Crystal  Symmetry  Case  Functional  Remark  Ionization potential [eV]  experimental value
α-tin(II) sulfide  Pnma, no. 62  (010) face, 8.0 Å film  HSEsol  -  5.53  SnS (Pnma): ionisation energy 4.71 eV (single crystal, 300 K, XPS)
beta-indium monoselenide  -  two-dimensional structure, 2 layers  rVV10  -  5.77  -
Ca2S3SeZn2  P3m1, no. 156  (11-20) face, 6.3 Å film  r2SCAN meta-GGA  -  5.44  -
Ga2AlP3  Imm2  (010) surface, 17.5 Å film  PBE0@PBE  -  6.28  -
CMgSSn  R3m, no. 160  (11-20) face, 5.7 Å film  DFT-LDA  -  3.66  -
GeSi  C2/c, no. 15  (001) face, 13.9 Å film, hydrogen-capped  DFT (PBE)  -  4.72  -
MoSe4W  -  two-dimensional structure  DFT (PBEsol)  -  5.25  -
cadmium telluride  -  thin film exposing the (10-10) face, about 12 Å thick, with S for the outermost Te  PBEsol+D3(BJ)  -  5.58  -
strontium zinc tungstate  P21/c, no. 14  (010) face, 8.4 Å film  r2SCAN meta-GGA  -  6.05  -
GeLaO8SiTa  I-4m2, no. 119  (100) face, 6.9 Å film  r2SCAN meta-GGA  -  7.35  -
K2O7Pb2Si2  P-3, no. 147  (10-10) face, 9.9 Å film  HSE06+D3(BJ)  -  5.34  -
GeSb4Se4SnTe4  Cm, no. 8  two-dimensional structure, 1 layer  HSE06 hybrid DFT  doubtful: the step to a band edge, which was taken from another method's bands, may not hold here  5.06  -
In5P2As3  R3m  (11-20) surface, 6.5 Å film  r2SCAN meta-GGA  -  5.25  -
AsGa2P  C2/m, no. 12  (100) face, 13.1 Å film  PBE+D3  -  4.51  -
GaIn3Se3Te  Cm, no. 8  two-dimensional structure, 2 layers  PBE+D3(BJ)  doubtful  5.63  -
Br2CsLi  P4/nmm, no. 129  (100) face, 7.8 Å film  HSE06@PBE  -  6.72  -